Computed values

| formula | space group | case | theory | remark | result |
|---|---|---|---|---|---|
| Mg5PbSSe5 | R3 | - | GGA-PBEsol | - | Debye temperature from elastic constants 190.2 K |
| triclinic PdO$_2$F$_2$ | P$\bar{1}$ | - | DFT-LDA | - | average electron effective mass 1.94 m0 |
| trigonal Sc$_3$As$_2$Se | P$\bar{3}$m1 | - | PET-MAD-S 1.6 (machine-learned potential) | - | volume per atom 20.5 Å^3/atom |
| tetragonal LaPd$_6$Bi | P4/mmm | - | MACE-MPA-0 (machine-learned potential) | - | Voigt–Reuss–Hill shear modulus 36.72 GPa; VRH-averaged elastic modulus E 99.81 GPa; elastic constant C$_{11}$ 162.0 GPa; elastic constant C$_{12}$ 93.55 GPa; elastic constant C$_{13}$ 98.04 GPa; elastic constant C$_{33}$ 158.8 GPa |
| hexagonal Be$_2$Hf | P6/mmm | +2.25% uniaxial strain along [11-20] | PET-MAD-S 1.6 (machine-learned potential) | - | E$_{strained}$ − E$_{unstrained}$ 3.553 meV atom⁻¹; tension-positive uniaxial stress 3.946 GPa |
| tetragonal MnS | P4$_2$/mnm | at 2.5 GPa | HSE06 hybrid DFT | - | net magnetization 0.00 Bohr magnetons per atom |
| monoclinic In$_2$SnF$_6$ | C2/m | - | PET-OMat-S (machine-learned potential) | - | lowest optical-branch frequency at the BZ center (negative for an imaginary mode) 38.52 1/cm |
| ZrAlFe3Co | R3m | - | GGA-PBEsol | not the ground state | volume per atom 12.6 Å^3/atom |